DFT results

α-divanadium pentoxide (No. 59) by r²SCAN0 => computed largest Eg near the Fermi energy 4.628 eV, computed gap between the highest occupied and lowest unoccupied levels 4.628 eV; vs observed: band gap 2.2 eV (indirect)
Na4MgGe2Se6 (No. 5), K at the Na position (site 4 of 4), 1/8 substitution by GW (G0W0 from HSE06) => computed largest Eg near the Fermi energy 3.629 eV, computed gap between the highest occupied and lowest unoccupied levels 3.629 eV; vs observed: undoped Na4MgGe2Se6 (C2): band gap 2.53 eV